* monoclinic Sn3SiO8 (P2): rigid-ion Morse (force field) bulk modulus 215 GPa